Calculated properties

formula & symmetry & case & functional & result \\
\hline
Ir$_{2}$SbAsS$_{2}$ & P2$_{1}$, monoclinic & +4.5% shear strain between [100] and [010] & PBEsol & calculated direct band gap 1.461 eV \\
ordered CdAs$_{0.75}$P$_{1.25}$ & P1, triclinic & - & r2SCAN & formation enthalpy -0.2 eV/atom \\
FePd$_{3}$Ag & Cmcm, orthorhombic & - & vdW-DF & calculated band gap E$_{g}$ 0.0 eV \\
Pd$_{2}$Bi & Cmc2$_{1}$, orthorhombic & - & PBEsol & Debye characteristic temperature from elastic data 196.9 K \\